[r2SCAN+rVV10] Zn₂In₂S₅ [R3m]: r2SCAN-BTE phonon thermal conductivity at room temperature, maximised over all directions = 4.25 W/mK